Compound & Space group & Theory & Remark & Formation energy per atom [eV atom⁻¹] \\
\hline
trigonal Si3C2Ge & P3m1 & PBE & - & 0.20 \\
monoclinic W3Ru3P2 & Pm & LDA & - & -0.10 \\
WS3 & Pm-3m & SevenNet-l3i5 (machine-learned potential) & doubtful: it includes the strain energy of another functional's geometry & 0.16 \\
monoclinic Sm5Rh7CoSn15 & Pm & PBE & - & -0.62 \\
monoclinic Hf3S2Se2Te2 & C2/m & PET-MAD-S 1.6 (machine-learned potential) & doubtful: it includes the strain energy of another functional's geometry & -1.45 \\
cubic SiSn & Pm-3m & RPBE & doubtful: it includes the strain energy of another functional's geometry & 0.52 \\
monoclinic BiSbSe3 & C2/m & PBE & doubtful: it includes the strain energy of another functional's geometry & -0.31 \\
tetragonal TiSnO4 & I-4m2 & r²SCAN & doubtful: it includes the strain energy of another functional's geometry & -2.51 \\